Computed values

compound; symmetry; method; remark; incompressibility [GPa]; lab value
monoclinic ordered Hf0.5Zr0.5STe; Cm; rVV10; -; 31; -
tetragonal Cu1 Mo1 Ti2; P4/mmm; EAM (force field); doubtful: it relaxed to a cell whose proportions differ from the given one's by over 8%; 134; -
rhombohedral Pb6 Sn1 Te7; R-3m; PET-MAD-S 1.6 (machine-learned potential); -; 38; -
CaAg2Te2; P-3m1; WC; -; 54; -
monoclinic ordered Ta0.5Nb0.5Ti0.5Hf1.5Si2; Pm; PET-OMat-S (machine-learned potential); -; 163; -
hexagonal N1 Sc1 Sn1 Zr1; P6_3mc; MACE-MPA-0 (machine-learned potential); -; 135; -
cubic Al1 Au1 Cu1 Zr1; F-43m; GGA-PBEsol; -; 147; -
cubic Co1 Ga1 Pd1 Sc1; F-43m; HSE; not the ground state; 120; -
tetragonal Au1 In1 Sn2; P4/mmm; HSE; -; 55; -
MgTe; F-43m; AFQMC; -; 39; -
MnFeZn4; P4/mmm; PET-OMat-S (machine-learned potential); -; 94; -
trigonal Ca1 Ru2 S6; P-31m; r²SCAN; -; 102; -
Zr6CuSn; Pm-3; GGA-PBEsol; -; 111; -
WV3S6Te2; P3m1; rVV10; -; 49; -
Hg4STe3; Cm; PET-OMat-S (machine-learned potential); -; 36; -
triclinic Cs1 S2 Sn1 Te1; P1; PET-OMat-S (machine-learned potential); -; 12; -
MoNi; P4/nmm; EAM (force field); doubtful: it relaxed to a cell whose proportions differ from the given one's by over 8%; 155; -
tetragonal Al1 Au2 Mg1; P4/mmm; PET-OMat-S (machine-learned potential); -; 93; -
monoclinic Ag2 Cd1 Se2 Si1 Te2; C2; PBEsol0; -; 52; -
tetragonal Ga7 P1 Sb6; I-4m2; SevenNet-0 (machine-learned potential); -; 44; -
trigonal Ge1 Mg1 O6 Te1; P312; SevenNet-l3i5+D3(BJ) (machine-learned potential); -; 122; -
rhombohedral Na1 Rh1 S1 Se1; R3m; GGA-PBEsol; -; 63; -
tetragonal Mo1 Pd1 Zr2; P4/mmm; GGA-PBEsol; -; 158; -
α-Sn; -; r²SCAN; -; 43; bulk modulus = 42.5 GPa (semiconducting form)